(11-20)-oriented CdSnTe2 surface in R-3m, 8.9 Å film
functional: PBE
surface energy: 0.16 J m⁻²

W2MoN3 in P-6m2, under +2% of biaxial strain in the (0001) plane
functional: PBEsol
density of states within about 0.4 eV of the Fermi energy: 0.541 states/eV per atom

MoSe4W in P-3m1, vanadium replacing W, 1 in 6
functional: PBE+D3(BJ)
remark: doubtful: the moment doesn't fit the electron count, so bands are partly filled on this k-mesh
net spin magnetisation per cell: 0.522 Bohr magnetons
largest atomic spin magnetic moment: 0.227 Bohr magnetons

PdSeS in Pca21, (100) surface, 8.7 Å film
functional: r2SCAN
ionisation energy: 4.88 eV

Bi2SSb2Se3Te2 in Cm
functional: SevenNet-l3i5+D3(BJ) (machine-learned potential)
formation energy from the elements: -0.28 eV per atom

MoSe3Y in P3m1
functional: rSCAN
net magnetic moment μ: 0.39 μB/atom

ScNbN2Br2, sheet
functional: HSEsol
remark: doubtful
ionisation energy: 7.57 eV

S8VW3 in Pmm2
functional: PBE
density of states within about 0.4 eV of the Fermi energy: 0.231 states/eV per atom

BaF6Pb in R-3m, neutral F monovacancy, under +1.6% of biaxial strain in the (0001) plane, 24-atom cell, from the pure elements
functional: SevenNet-l3i5+D3(BJ) (machine-learned potential)
defect formation enthalpy ΔH_f: 2.51 eV

Hf2TiNbN4 in Pmmm, neutral Ti-on-Nb antisite, 32-atom cell, from the pure elements
functional: SevenNet-l3i5 (machine-learned potential)
defect formation enthalpy ΔH_f: -1.43 eV

Ga3InSe4 in P3m1, Sn replacing In, 1 in 4
functional: PBE+D3(BJ)
substitutional energy: 1.11 eV

In5GaSe6 in Cm
functional: PET-OMAD-S+D3(BJ) (machine-learned potential)
K_0: 36 GPa

FeNiSnZn in P4mm
functional: PBE
density of states within about 0.2 eV of the Fermi energy: 0.784 states/eV per atom
average band velocity magnitude at E_F: 2.934 10⁵ m/s
spin polarisation of the electronic states near the Fermi level: -50.88 %
largest atomic spin magnetic moment: 2.431 Bohr magnetons

S4SnTi in P2/m, two-dimensional crystal, 1 layer
functional: PBE+D3(BJ)
formation energy from the elements: -0.82 eV per atom

Pt2Si in P31m, neutral Pt-on-Si antisite (site 2 of 2), 27-atom cell
functional: optB88-vdW
density of states within about 0.4 eV of the Fermi energy: 0.420 states/eV per atom

(100)-oriented ThCr2Si2-type Co2ScSi2 surface, 5.6 Å film
functional: PBEsol
average distance from each atom to its closest neighbor: 2.328 Å
film thickness measured between the outermost atomic centers: 3.932 Å
minimum distance between any two atoms: 2.176 Å